Computed values

PdNi2Sc6 in Immm, (0 1 0) slab, no spin by r2SCAN → work function 2.9 eV